{"compound": "Al6N5P", "space_group": "P31m", "system": "C substituting for P, 1 in 6", "method": "DFT-r2SCAN", "net spin magnetisation per cell [μB]": 1, "highest spin moment of any atom [μB]": 0.339}
{"compound": "ordered Ga₀.₇₅Al₀.₂₅P₀.₇₅As₀.₂₅", "space_group": "#25", "system": "neutral missing arsenic atom, 32-site supercell", "method": "DFT-PBEsol", "remark": "doubtful: the moment doesn't fit the electron count, so bands are partly filled on this k-mesh", "net spin magnetisation per cell [μB]": 0.703, "highest spin moment of any atom [μB]": 0.062}
{"compound": "Cs2SeCl6", "space_group": "Fm-3m", "system": "neutral Cs interstitial, 36-atom cell", "method": "DFT-r2SCAN", "remark": "doubtful", "net spin magnetisation per cell [μB]": 1, "highest spin moment of any atom [μB]": 0.424}
{"compound": "Mg3Cd2HgS6", "space_group": "Cm", "system": "neutral Cd vacancy (site 2 of 2), 36-atom cell", "method": "DFT-r2SCAN", "net spin magnetisation per cell [μB]": 2, "highest spin moment of any atom [μB]": 0.302}